formula; space group; method; remark; total magnetic moment per atom [μB per atom]
Al₂Be₃Si₃As₈; No. 81; HSE06; -; 0.00
BeCu₂₄Dy₄Na₃O₃₂; No. 146; r2SCAN+U; 4f moments left out; 0.00
GeVO₄; No. 63; HSE06; the magnetic order is undecided; 0.00
Ga₂In₃KO₈; No. 166; r²SCAN; -; 0.00
BiAuS2; P3121; r2SCAN+rVV10; -; 0.00
CuLi₄NaAs₂; No. 9; r²SCAN; -; 0.00
AlSi₂₃C₂₃N; No. 8; r²SCAN; -; 0.00
Ni3Rh2; Immm; r²SCAN; -; 0.89
Al3TaN4; P63/mmc; r²SCAN; -; 0.00
Pt₃Pd₃GeSb₂; No. 189; r²SCAN; -; 0.00
SrLa2Se4; I-42d; r²SCAN; -; 0.00
SiC4H12; I-43m; r²SCAN; -; 0.00
Ga₂In₁₂MnMgLiAs₁₆; No. 42; r2SCAN+rVV10; the magnetic order is undecided; 0.12
ScLiTe₂; No. 156; r²SCAN; -; 0.00
ordered Sc₀.₈In₀.₂N; No. 87; r²SCAN; -; 0.00
CdLa₂O₂Se₂; No. 137; r²SCAN; -; 0.00